perovskite SrTiO3 with 1 La for Sr and 1 Al for Ti in 4 formula units, lowest arrangement found, (110) film at -2% biaxial strain, space group Pm, pseudocubic axes a ≤ b by r²SCAN+rVV10 (remark: this method missed its lab check; for one orientation of the dopants; the cell is polar, so this may be a frozen ferroelectric's response; its symmetry isn't settled; r2SCAN+rVV10 missed a lab check of how strain shifts anatase's soft mode; omits the quantum motion that keeps real SrTiO3 non-polar) -> polar soft-mode frequency ω$_{SM}$ along a 146 cm-1, polar soft-mode frequency ω$_{SM}$ along b 146 cm-1, wavenumber of the soft transverse optical phonon polarised along c 179 cm-1, relative weight of the soft mode in the phonon part of the permittivity (E ∥ a) 0.25, relative weight of the soft mode in the phonon part of the permittivity (E ∥ b) 0.25, relative contribution of the soft mode to the lattice dielectric constant along c 0.30
an α-In2Se3-type monolayer of In2S3, at -1% biaxial strain, uniform polarization reversal at fixed lattice by r2SCAN (remark: not checked against measurements; rough) -> barrier out of a deeper well on the path 40 meV per 5-atom cell
Si$_{36}$N$_{22}$C$_{28}$H$_{54}$ model of a-SiCN:H at 39 at% H, one CO molecule, at rest in the lowest-energy site of one cell, centered 2.4 Å from the nearest atom of the pristine glass, shortest contact C–H 2.45 Å by r²SCAN+rVV10 (remark: the glass is a bond-switching model; for the intact gas, which may also react with the glass) -> highest harmonic frequency of the guest (host atoms fixed) 2160 cm-1, 2nd highest harmonic frequency of the guest (host atoms fixed) 170 cm-1, 3rd highest harmonic frequency of the guest (host atoms fixed) 150 cm-1, 4th highest guest harmonic frequency in the frozen-host approximation 120 cm-1, 5th highest guest harmonic frequency in the frozen-host approximation 80 cm-1, 6th highest guest harmonic frequency in the frozen-host approximation 70 cm-1
vacancy-compensated Ca-doped Pca2₁ ZrO$_{2}$, Ca on 3.12% of cation sites and vacancies on 1.56% of O sites, (111)-oriented film, ε = +3% (biaxial), one Zr$_{31}$CaO$_{63}$ special quasirandom structure, monodomain, x1 along the long cell axis, x3 along P referenced to fluorite by PBEsol (remark: not checked against measurements) -> e33 piezoelectric coefficient -1.28 C/m2, e31 piezoelectric coefficient -2.38 C/m2, e32 piezoelectric coefficient -2.31 C/m2, e15 piezoelectric coefficient -0.28 C/m2, e24 piezoelectric coefficient 1.06 C/m2
gas-phase dissociative electron attachment e⁻ + MoPhCl5 → MoCl5 + Ph⁻ by ωB97M-V//ωB97X-D3(BJ) (remark: not checked against measurements; far from the other functionals) -> thermochemical reaction threshold ΔE(0 K) -0.50 eV
t-phase (P42/nmc) ZrO$_{2}$ with Ca dopants on 3.12% of cation sites and both compensating (1.56%) and uncompensated (3.12%) vacancies on the O sublattice, fully relaxed Zr$_{31}$CaO$_{61}$ supercell, one special quasi-random structure by LDA (remark: the same calculation in r2SCAN+rVV10 missed its lab check) -> average clamped static dielectric constant 39.4, smallest eigenvalue of the static ε$_{r}$ tensor at zero strain change 22.1, intermediate principal low-frequency dielectric constant at constant strain, ionic plus electronic 45.3, largest principal static ε$_{r}$ at constant strain 50.7
the gas-phase dissociative electron attachment e⁻ + CHClBr → CHBr⁻ + Cl by B2GP-PLYP-D3(BJ)//ωB97X-D3(BJ) (remark: not checked against measurements) -> thermochemical reaction threshold ΔE(0 K) 2.20 eV
unpassivated silicon (100) in the p(2×2) tilted-dimer structure, surface Si atom (bonded to 3 Si, and to N of the adsorbate; 0.4 Å below the adsorbate-free surface's top heavy atom; one of 2 alike) beside intact adsorbed N2O, at a coverage of 0.85/nm² by r²SCAN on r²SCAN+rVV10 geometries (remark: at best metastable, as a reacted form is lower) -> ground-state Bader charge of Si 0.78 e, Bader charge of Si with the core hole (hole charge included) -0.45 e
LaPd$_{2}$Si$_{2}$ (I4/mmm, tetragonal), r2SCAN lattice parameters and atomic positions by LAK -> a-axis ρ₀λ figure of merit in the constant-mean-free-path approximation 15.5 ×10⁻¹⁶ Ω m², ρλ along the c axis at constant λ 8.57 ×10⁻¹⁶ Ω m², ρλ product (constant mean free path, from the direction-averaged conductivity) 12.2 ×10⁻¹⁶ Ω m²
B in place of one Ta atom in the top plane of the Ta(110) surface, B relaxes off the site by RPBE on rescaled rev-vdW-DF2 geometries (remark: the same calculation in rev-vdW-DF2 missed its lab check on pure metals) -> substitution energy E$_{sub}$ with BH$_{3}$ gas minus 3/2 H$_{2}$ as the B reservoir and solid Ta as the Ta reservoir -0.28 eV, energy change on moving the impurity to this site from an equivalent site 4.6 Å below the surface -1.22 eV
C$_{2}$H$_{2}$* → 2 CH* on Si-terminated TaSi$_{2}$(10-12) by r²SCAN+rVV10//rev-vdW-DF2 (remark: the same calculation in rev-vdW-DF2 missed its lab check) -> barrier height from the adsorbed reactant to the transition state 0.84 eV, E$_{a}$,app (from the gas-phase reactant) -2.01 eV
Al$_{3}$Sc (Pm-3m, cubic), aluminum atoms randomly occupying scandium lattice sites, concentration 12% on the scandium sublattice, 2.9 per 100 sites overall by r²SCAN on PBEsol geometries -> approx. Sc share of PDOS(E$_{F}$) 66 %, approx. Al share of PDOS(E$_{F}$) 34 %